r2SCAN gives ZrNi2P2 (I4/mmm) a field gradient Vzz (Zr) of -2.20 ×10²¹ V/m², a field gradient's asymmetry (Zr) of 0.00, a quadrupole coupling size (Zr) of 9.38 MHz, a highest NQR line (Zr) of 2.81 MHz, a field gradient Vzz (Ni) of 1.60 ×10²¹ V/m² and a field gradient's asymmetry (Ni) of 0.00.